{"formula": "Mo thermal ALD on Mo(110) with a CpMoH(CO)3–O3–H2 dosing sequence", "case": "doses: 10 Pa for 2 s then 100 Pa for 10 s then 100 Pa for 10 s, with 5 s purges", "xc": "a mean-field microkinetic model on r2SCAN+rVV10//rev-vdW-DF2 (worse than guessing on published processes)", "remark": "this model missed its lab check; the model has no sink for the precursor's carbon, so any that stays limits growth; no sign that the precursor is stable; saturation is unsure, as dense layers rebuild the surface", "upper temperature limit of the ALD window (scanned from 50 to 400 °C) [°C]": 400}
{"formula": "thermal ALD of Ir on Ir(111) from IrCl(CO)3, then O3, then H2", "case": "doses: 10 Pa for 2 s then 100 Pa for 10 s then 100 Pa for 10 s, with 5 s purges", "xc": "a mean-field microkinetic model on optB88-vdW//rev-vdW-DF2 (worse than guessing on published processes)", "remark": "this model missed its lab check; the model has no sink for the precursor's carbon, so any that stays limits growth; no sign that the precursor is stable", "upper temperature limit of the ALD window (scanned from 50 to 400 °C) [°C]": 250}
{"formula": "thermal ALD of Rh on Rh(111) from Rh(EtCp)(CO)2, then O2", "case": "doses: 10 Pa for 2 s then 100 Pa for 10 s, with 5 s purges", "xc": "a mean-field microkinetic model on rev-vdW-DF2 (worse than guessing on published processes)", "remark": "this model missed its lab check; the model has no sink for the precursor's carbon, so any that stays limits growth; no sign that the precursor is stable; the precursor may go on decomposing, so the real window may end far lower; the film may be impure; by-products leave only because the model's crowding weakens their binding", "upper temperature limit of the ALD window (scanned from 50 to 400 °C) [°C]": 400}
{"formula": "Ru(TMM)(CO)3/O2 thermal ALD of Ru on Ru(0001) with an added H2 step after each O2 pulse", "case": "doses: 10 Pa for 2 s then 100 Pa for 10 s then 100 Pa for 10 s, with 5 s purges, tmm: trimethylenemethane", "xc": "a mean-field microkinetic model on r2SCAN+rVV10//rev-vdW-DF2 (worse than guessing on published processes)", "remark": "this model missed its lab check; the model has no sink for the precursor's carbon, so any that stays limits growth; no sign that the precursor is stable", "upper temperature limit of the ALD window (scanned from 50 to 400 °C) [°C]": 400}
{"formula": "thermal ALD of RhSi on Si-terminated MnP-type RhSi(011) (axes b < a < c) from RhCp(CO)2, then SiH2I2", "case": "doses: 10 Pa for 2 s then 100 Pa for 10 s, with 5 s purges", "xc": "a mean-field microkinetic model on optB88-vdW//rev-vdW-DF2 (worse than guessing on published processes)", "remark": "this model missed its lab check; the model has no sink for the precursor's carbon, so any that stays limits growth; no sign that the precursor is stable; some by-products' volatility is assumed", "upper temperature limit of the ALD window (scanned from 50 to 400 °C) [°C]": 400}
{"formula": "thermal ALD of TaSi2 on Si-terminated TaSi2(10-12) using TaI5 and then Si2H6", "case": "doses: 10 Pa for 2 s then 100 Pa for 10 s, with 5 s purges", "xc": "a mean-field microkinetic model on optB88-vdW//rev-vdW-DF2 (worse than guessing on published processes)", "remark": "this model missed its lab check; growth from the precursor alone may be false; saturation is unsure, as dense layers rebuild the surface; near this end, may be a numerical spike; near this end, the outcome rests on a by-product's vapour pressure, which is very unsure", "upper temperature limit of the ALD window (scanned from 50 to 400 °C) [°C]": 250}
{"formula": "two-step thermal ALD of IrSi on the Si termination of IrSi(011) (axis convention b < a < c) with the Ir(CH2CHCH2)(CO)3 half-cycle followed by the SiH3N(CH3)2 half-cycle", "case": "doses: 10 Pa for 2 s then 100 Pa for 10 s, with 5 s purges", "xc": "a mean-field microkinetic model on RPBE//rev-vdW-DF2 (worse than guessing on published processes)", "remark": "this model missed its lab check; growth from the precursor alone may be false; the model has no sink for the precursor's carbon, so any that stays limits growth; no sign that the precursor is stable", "upper temperature limit of the ALD window (scanned from 50 to 400 °C) [°C]": 250}
{"formula": "CoSi thermal ALD (Co(acac)3 → SiHCl3 → H2) on Co/Si-terminated CoSi(100)", "case": "doses: 10 Pa for 2 s then 100 Pa for 10 s then 100 Pa for 10 s, with 5 s purges, acac: acetylacetonate", "xc": "a mean-field microkinetic model on r2SCAN+rVV10//rev-vdW-DF2 (worse than guessing on published processes)", "remark": "this model missed its lab check; the model has no sink for the precursor's carbon, so any that stays limits growth; no sign that the precursor is stable; some by-products' volatility is assumed; the slab's lower magnetic state isn't used", "upper temperature limit of the ALD window (scanned from 50 to 400 °C) [°C]": 400}
{"formula": "two-step thermal ALD of PtSi on the Si termination of PtSi(011) (axis convention b < a < c) with the PtCl2(CO)2 half-cycle followed by the SiH3CH3 half-cycle", "case": "doses: 10 Pa for 2 s then 100 Pa for 10 s, with 5 s purges", "xc": "a mean-field microkinetic model on optB88-vdW//rev-vdW-DF2 (worse than guessing on published processes)", "remark": "this model missed its lab check; growth from the precursor alone may be false; the model has no sink for the precursor's carbon, so any that stays limits growth; no sign that the precursor is stable; some by-products' volatility is assumed; saturation is unsure, as dense layers rebuild the surface; a dose's limit may be the assumed depth at some temperatures", "upper temperature limit of the ALD window (scanned from 50 to 400 °C) [°C]": 400}
{"formula": "CoSi2 deposition on silicon-terminated CoSi2(111) by thermal ALD with alternating pulses of Co[MeC(NMe)2]2 (first) and SiH4", "case": "doses: 10 Pa for 2 s then 100 Pa for 10 s, with 5 s purges, Me-amd: N,N'-dimethylacetamidinate", "xc": "a mean-field microkinetic model on RPBE//rev-vdW-DF2 (worse than guessing on published processes)", "remark": "this model missed its lab check; growth from the precursor alone may be false; the precursor already loosens a ligand as it lands; the model has no sink for the precursor's carbon, so any that stays limits growth; no sign that the precursor is stable; a dose's limit may be the assumed depth at some temperatures", "upper temperature limit of the ALD window (scanned from 50 to 400 °C) [°C]": 400}
{"formula": "NiSi2 growth on the Si-terminated NiSi2(111) surface by thermal ALD with sequential pulses of the TMEDA adduct of NiCl2 and then SiH4", "case": "doses: 10 Pa for 2 s then 100 Pa for 10 s, with 5 s purges, tmeda: tetramethylethylenediamine", "xc": "a mean-field microkinetic model on r2SCAN+rVV10//rev-vdW-DF2 (worse than guessing on published processes)", "remark": "this model missed its lab check; growth from the precursor alone may be false; the model has no sink for the precursor's carbon, so any that stays limits growth; no sign that the precursor is stable; some by-products' volatility is assumed; the precursor may be bound too weakly, as this method favours another spin; saturation is unsure, as dense layers rebuild the surface; a dose's limit may be the assumed depth at some temperatures", "upper temperature limit of the ALD window (scanned from 50 to 400 °C) [°C]": 400}
{"formula": "thermal ALD of Ni2Si on Ni-terminated δ-Ni2Si(100) (axes b < a < c) from Ni(CH2CHCH2)Cp, then SiHCl3, then H2", "case": "doses: 10 Pa for 2 s then 100 Pa for 10 s then 100 Pa for 10 s, with 5 s purges", "xc": "a mean-field microkinetic model on optB88-vdW//rev-vdW-DF2 (worse than guessing on published processes)", "remark": "this model missed its lab check; growth from the precursor alone may be false; the precursor already loosens a ligand as it lands; the model has no sink for the precursor's carbon, so any that stays limits growth; no sign that the precursor is stable; some by-products' volatility is assumed; a dose's limit may be the assumed depth at some temperatures", "upper temperature limit of the ALD window (scanned from 50 to 400 °C) [°C]": 400}
{"formula": "thermal ALD of NiSi on Ni/Si-terminated NiSi(111) from Ni(tmeda)Cl2, then Si3H8", "case": "doses: 10 Pa for 2 s then 100 Pa for 10 s, with 5 s purges, tmeda: tetramethylethylenediamine", "xc": "a mean-field microkinetic model on rev-vdW-DF2 (worse than guessing on published processes)", "remark": "this model missed its lab check; growth from the precursor alone may be false; the model has no sink for the precursor's carbon, so any that stays limits growth; no sign that the precursor is stable; some by-products' volatility is assumed; rests on which adsorbates are assumed to crowd each other", "upper temperature limit of the ALD window (scanned from 50 to 400 °C) [°C]": 125}